DFT results

With ωB97X-D3(BJ), we obtain for gaseous SiCpH2⁻ (singlet, anion of: (cyclopentadienyl)dihydridosilicon) a shortest central atom–ligand distance d(Si–C) of 2.071 Å, a longest Si(center)–C(ligand) distance of 3.575 Å, a central atom–ligand distance d(Si–H) of 1.547 Å, a Cp(centroid)–Si–H angle of 109 degrees and a θ_H-Si-H of 93 degrees.